Computed values

Compound	Space group	Case	Functional	Remark	Result
anticotunnite Li2O	-	+1.5% uniaxial strain along [001], other dimensions held	DFT-HSE06	doubtful	hole mass (harmonic mean over directions) 1.450 m_e
orthorhombic Be3 Pb1 S3 Se1	Pmm2	-	mBEEF	-	hole mass (harmonic mean over directions) 0.533 m_e
C4H6Te2	Fdd2	-	TM	doubtful	hole mass (harmonic mean over directions) 2.909 m_e
tetragonal As1 B4 P3	I-42m	-	GLLB-SC	-	hole mass (harmonic mean over directions) 0.263 m_e
monoclinic C4H9N7	P2_1/m	at 6 GPa	r²SCAN+rVV10	doubtful	hole mass (harmonic mean over directions) 5.094 m_e
monoclinic C5H5BrIN	P2_1/m	-	rVV10	doubtful	hole mass (harmonic mean over directions) 3.916 m_e
BaBiCuSe3	Cmcm	on the lattice of BaBiCuTe3	DFT-PBEsol	doubtful	hole mass (harmonic mean over directions) 1.861 m_e
orthorhombic Hg1 Li2 S2 Se2 Sn1	Fmm2	-	DFT (LDA)	-	hole mass (harmonic mean over directions) 0.379 m_e; shear modulus (Hill average) 14.12 GPa; Young's modulus (Hill average) 38.02 GPa; Poisson's ratio (Hill average) 0.346; longitudinal speed of sound in a polycrystal 3.474 km/s
C6H18SSi2	C2/c	at 4 GPa	r²SCAN+rVV10	doubtful	hole mass (harmonic mean over directions) 3.060 m_e
monoclinic C14H12F4Br2N2	P2_1/c	-	HSE06+D3	doubtful: two programs disagree under rVV10	hole mass (harmonic mean over directions) 3.925 m_e
MgAg2SiTe4	I-42m	-0.5% uniaxial strain along [110]	DFT-PBEsol	-	hole mass (harmonic mean over directions) 0.212 m_e; energy relative to the unstrained cell 0.100 meV/atom; uniaxial stress, positive in tension -0.203 GPa
parawollastonite-type CdSiO3	-	-2% uniaxial strain along [010]	DFT-PBEsol	doubtful	hole mass (harmonic mean over directions) 5.854 m_e